| Crystal | Space group | Theory | Lowest Γ-point phonon frequency excluding acoustic modes (imaginary reported as negative) [cm-1] |
|---|---|---|---|
| Y3Hg2Al7 | R-3m | PET-MAD-S 1.6 (machine-learned potential) | 53.05 |